Simulation summary

According to rev-vdW-DF2, substitutional defect Sn_Mo in an unsupported 2H-MoSe2 sheet one monolayer thick (remark: such values missed their lab check) has a charge-state transition level (−1/−2) referenced to the VBM of 1.57 eV, a charge-state transition level (−1/−2) under the CBM of -0.08 eV and a (-1/-2) transition level referenced to vacuum of -3.96 eV.

At the rev-vdW-DF2//r2SCAN+rVV10 level, the reaction AlH2* + F* + H2(g) → AlH3* + HF(g) at a top Al atom (originally bonded to 2 O and 2 F) on amorphous Al2O3 with 7.2 F per nm² (1.11 nm² cell) (remark: not checked against measurements; a state may be metastable; one patch of a glass that a learned potential made; the surface is metastable, as it has a lower form) shows a ΔE_rxn for the ligand-uptake step of 2.40 eV.